DFT results

DFT (PBEsol) gives T1-phase sodium niobium oxide (space group Cmcm, orthorhombic) (remark: doubtful) a ΔEf of -2.6 eV/atom. Measurements on NaNbO3 (orthorhombic, Pbcm) find a formation enthalpy of -1287 kJ/mol, or -2.668 eV/atom (298 K).
PET-MAD-S 1.6 (machine-learned potential) predicts that Rh3 V2 (space group Immm, orthorhombic) has a ΔEf of -0.4 eV/atom.